tetragonal BeTe [P4₂/mnm] by DFT-r2SCAN → energy at which optical absorption first reaches 10 per micrometre 4.009 eV, R(589 nm) 22.03 %, refractive index n (λ = 589 nm) 2.769, extinction coefficient k at 589 nm 0.000, refractive index n (λ = 193 nm) 1.813, extinction coefficient k at 193 nm 2.920 [measured: BeTe (F-43m): refractive index 2.65 (at 589 nm)]